DFT (r2SCAN) run on Cu2HgSiSeS2Te [Cm, no. 8], uniaxial strain ∥ [001]: +3%, transverse dimensions constant (remark: doubtful) finished: electron effective mass m* = 0.14 mₑ
LAK run on Cs2ScI5 [P4/mmm, no. 123], uniaxial strain ∥ [001]: +1.5%, transverse dimensions constant (remark: doubtful) finished: electron effective mass m* = 2.87 mₑ
DFT (PBEsol) run on ordered K0.5Na0.5SrCl3 [R3, no. 146], +1.5% [11-20] uniaxial strain finished: electron effective mass m* = 0.43 mₑ
HSE06+D3 run on silicon diselenide (SiSe2) [P-3m1, no. 164], +1.5% equibiaxial strain in (0001) finished: electron effective mass m* = 0.32 mₑ
DFT (r2SCAN) run on B7N4P3 [I-4m2, no. 119], uniaxial strain ∥ [100]: +3%, transverse dimensions constant finished: electron effective mass m* = 0.36 mₑ
BEEF-vdW run on Ca2CdSeO6 [Fm-3m, no. 225] finished: electron effective mass m* = 0.22 mₑ
DFT (PBEsol) run on YScCO [R-3m, no. 166] (remark: doubtful: the gap is so narrow that the bands may be inverted) finished: electron effective mass m* = 0.29 mₑ
HSE06+D3(BJ) run on PoAsBr [P3m1] finished: electron effective mass m* = 0.13 mₑ
DFT (PBEsol) run on SrSnSb2O8 [C2/m, no. 12] finished: electron effective mass m* = 0.32 mₑ
r2SCAN+D3(BJ) run on C5H9Br4Hg2NO2 [P1, no. 1] finished: electron effective mass m* = 0.87 mₑ
r2SCAN+D3(BJ) run on germanium tetrafluoride (GeF4) [C2/c, no. 15] finished: electron effective mass m* = 0.71 mₑ
DFT (r2SCAN) run on Pb2GeSe4 [P2_1/m, no. 11] finished: electron effective mass m* = 0.28 mₑ
SCAN run on K3TeF [Pm-3m, no. 221] finished: electron effective mass m* = 0.29 mₑ
DFT (LDA) run on 4H-germanium carbide, uniaxial strain ∥ [0001]: -4.5%, transverse dimensions constant finished: electron effective mass m* = 0.34 mₑ
DFT (PBEsol) run on hexagonal lithium peroxide, -4.5% (10-10) biaxial strain, out-of-plane dimension fixed finished: electron effective mass m* = 1.00 mₑ
GLLB-SC run on CaGeTe2 [P4/mmm, no. 123] finished: electron effective mass m* = 0.12 mₑ